Calculated properties

According to PBE+U, Tl5MnO4 (thallium manganese oxide) (Pmn2_1, #31) has a formation energy per atom of -1.02 eV per atom.
According to DFT-PBE, Zr3Ta3Pb4 (Amm2) (remark: doubtful) has a formation energy per atom of 0.27 eV per atom.
According to MACE-MPA-0 (machine-learned potential), Ta2MoN3 (tantalum molybdenum nitride) (P3, #143) has a formation energy per atom of -0.79 eV per atom.
According to DFT-PBE, Cd3HgZn2Se6 (cadmium mercury zinc selenide) (P3m1, #156) has a formation energy per atom of -0.57 eV per atom.
At the MACE-MPA-0 (machine-learned potential) level, Sr2HfRuO6 (I4/m) shows a formation energy per atom of -2.73 eV per atom.
At the LDA+SOC level, HfTa2C3 (hafnium tantalum carbide) (Immm, #71) (remark: doubtful: it includes the strain energy of another functional's geometry) shows a formation energy per atom of -0.82 eV per atom.
At the DFT-PBEsol level, Cd2SSe (Cm, #8) shows a formation energy per atom of -0.58 eV per atom.
According to MACE-MPA-0 (machine-learned potential), the Co-Zr-Sn compound Co2ZrSn2 (I4/mmm, #139) has a formation energy per atom of -0.03 eV per atom.
At the PBE+SOC level, HfSiC2 (P6_3mc, #186) shows a formation energy per atom of -0.08 eV per atom.
According to MACE-MPA-0 (machine-learned potential), Sn2CGe (P3m1, #156) has a formation energy per atom of 0.57 eV per atom.
At the DFT-PBEsol level, HfTi5N6 (hafnium titanium nitride) (P-6m2, #187) shows a formation energy per atom of -1.78 eV per atom.
According to DFT-PBE, HfZr3O8 (hafnium zirconium oxide) (Pm, #6) has a formation energy per atom of -3.45 eV per atom.
According to DFT-PBEsol, Ti2Fe4SnC (titanium iron tin carbide) (P4/mmm, #123) (remark: doubtful) has a formation energy per atom of 0.19 eV per atom.
At the DFT-PBE level, TiNiGeSi (Pmn2_1, #31) (remark: doubtful: it includes the strain energy of another functional's geometry) shows a formation energy per atom of -0.39 eV per atom.
At the DFT-PBE level, IrNiGeSi (Pm, #6) shows a formation energy per atom of -0.42 eV per atom.
According to DFT-r2SCAN, TaGeSi (P3212) has a formation energy per atom of -0.30 eV per atom.